Simulation summary

Compound, Symmetry, Case, Method, Remark, Result
LiCNS, P6₃mc, "Pb dopant on a Li site (PbLi), 1 out of 8", r2SCAN, -, total spin moment per cell 1 μ_B; maximum site-projected spin moment 0.249 μ_B
Hf3Sn3N8, R-3m, "neutral Sn vacancy (6-fold site), 28-atom cell, from the pure elements", PBE, doubtful: it includes the strain energy of another functional's geometry, formation energy 5.93 eV